DFT results

## Sr₂HfO₄ (P4₂/ncm, tetragonal)
the study of doping limits (r²SCAN, against HSE06's band edges) results
upper limit of the Fermi level under n-type doping, measured down from the CBM: -0.04 eV
lowest Fermi level attainable by p-type doping, referenced to the VBM: 0.95 eV

## Ti₃Sn₂O₁₀ (Cmm2, orthorhombic)
the study of doping limits (r²SCAN, against HSE06's band edges) results
upper limit of the Fermi level under n-type doping, measured down from the CBM: -0.02 eV
lowest Fermi level attainable by p-type doping, referenced to the VBM: 1.51 eV

## Sr₂Ti₆O₁₁N₂ (Cm, monoclinic)
the study of doping limits (r²SCAN, against HSE06's band edges) results
upper limit of the Fermi level under n-type doping, measured down from the CBM: 0.70 eV
lowest Fermi level attainable by p-type doping, referenced to the VBM: 2.60 eV
doping limit (lesser of n-type and p-type): 0.70 eV

## potassium metathioborate (R-3c, rhombohedral)
the study of doping limits (r²SCAN+rVV10, against HSE06's band edges) results
upper limit of the Fermi level under n-type doping, measured down from the CBM: 0.77 eV

## Hg₂BeTe₃ (Cmc2₁, orthorhombic)
the study of doping limits (r²SCAN+rVV10, against HSE06's band edges) results
upper limit of the Fermi level under n-type doping, measured down from the CBM: 0.33 eV
lowest Fermi level attainable by p-type doping, referenced to the VBM: -0.54 eV
doping limit (lesser of n-type and p-type): -0.54 eV

## CdGa₄Sb₄S (R3m, rhombohedral)
the study of doping limits (r²SCAN+rVV10, against HSE06's band edges) results
upper limit of the Fermi level under n-type doping, measured down from the CBM: -0.033 eV
lowest Fermi level attainable by p-type doping, referenced to the VBM: -0.61 eV

## neodymium orthoantimonate (P2₁/c, monoclinic)
the study of doping limits (r²SCAN, against HSE06's band edges) results
upper limit of the Fermi level under n-type doping, measured down from the CBM: -0.32 eV

## orthorhombic magnesium germanium nitride
the study of doping limits (r²SCAN+rVV10, against HSE06's band edges) results
upper limit of the Fermi level under n-type doping, measured down from the CBM: 0.636 eV
lowest Fermi level attainable by p-type doping, referenced to the VBM: 1.13 eV